First-principles data

* Zr2P (Pnma): r2SCAN heat of formation -1.18 eV atom⁻¹
* BaIrSbF (P4/nmm, No. 129): r2SCAN heat of formation -1.94 eV atom⁻¹
* lithium manganese iron oxide Li3Mn2FeO6 (C2/m, No. 12): r2SCAN+U+rVV10 heat of formation -2.06 eV atom⁻¹
* BiMgTaO6 (P-421m): r2SCAN heat of formation -2.25 eV atom⁻¹
* Li2Mg5Ge3 (P3m1): r2SCAN heat of formation -0.36 eV atom⁻¹
* Li2YVN3 (C2/m): r2SCAN+rVV10 heat of formation -1.21 eV atom⁻¹
* scandium nickel aluminum boride Sc3NiAl3B2 (P-62m, No. 189): r2SCAN heat of formation -0.64 eV atom⁻¹
* K2Te2 (P-62m): r2SCAN+rVV10 heat of formation -0.99 eV atom⁻¹
* potassium copper aluminum fluoride K3Cu3AlF12 (R-3m, No. 166): r2SCAN+rVV10 heat of formation -2.70 eV atom⁻¹
* AgAuF8 (P-1): r2SCAN+D4 heat of formation -1.01 eV atom⁻¹
* Nb-Ga-Sn compound Nb6GaSn (Pm-3, No. 200): r2SCAN heat of formation -0.21 eV atom⁻¹
* CoV2O4(OH) (Cc, No. 9): r2SCAN heat of formation -2.03 eV atom⁻¹
* GeO2 (I-43m): PBE heat of formation -1.58 eV atom⁻¹; vs measured: GeO2 (phase not stated): formation enthalpy = -535 kJ/mol
* barium iron copper arsenide BaFe2Cu4As2 (P4/mmm, No. 123): r2SCAN+rVV10 heat of formation -0.24 eV atom⁻¹
* sodium lithium nitride NaLi2N (R-3m, No. 166): r2SCAN heat of formation -0.17 eV atom⁻¹
* AsSeS (Fdd2, No. 43): r2SCAN heat of formation -0.09 eV atom⁻¹
* BaLaTiMoO6 (Pc, No. 7): r2SCAN heat of formation -3.10 eV atom⁻¹
* lithium vanadium fluoride LiVF3 (R-3, No. 148): r2SCAN+U heat of formation -3.04 eV atom⁻¹
* ordered CuIn0.5Al0.5S2 (I-4, No. 82): HSE06 heat of formation -0.81 eV atom⁻¹
* Lu2O2(SO4) (C2/c, No. 15): PBE heat of formation -2.60 eV atom⁻¹
* cesium rubidium silver iodide Cs2RbAgI4 (I-42m, No. 121): r2SCAN+rVV10 heat of formation -1.37 eV atom⁻¹
* thallium lutetium zirconium sulfide TlLuZr3S8 (Cm, No. 8): r2SCAN+rVV10 heat of formation -1.74 eV atom⁻¹
* HgCrSiF6 (P4/m, No. 83): r2SCAN+U heat of formation -2.72 eV atom⁻¹
* Sr6Mn5Re6O32 (R-3): r2SCAN+U heat of formation -2.34 eV atom⁻¹